Crystal, Space group, System, Functional, Remark, ¹⁷⁷Hf isotropic hyperfine parameter a_iso [MHz], Axial part (A∥ − A_iso)/2 of the ¹⁷⁷Hf hyperfine tensor [MHz]
HfO2, Pca21, "F on O's site next to F on O's site, charge +1, spin 1/2, on the O site with 3 Hf at a mean 2.10 Å and the O site with 3 Hf at a mean 2.10 Å, about C1 symmetry, nucleus: Hf with 7 O at 2.07 to 2.25 Å, 3.18 Å from the atom with the most spin", PBEsol on HSE06 geometries, "hardly checked against measurements for such a metal; this charge is never the stable one; the electron may be partly the host's own; the orbital term is left out, and may be large; the isotropic part lacks core polarization", -1.65, 8.03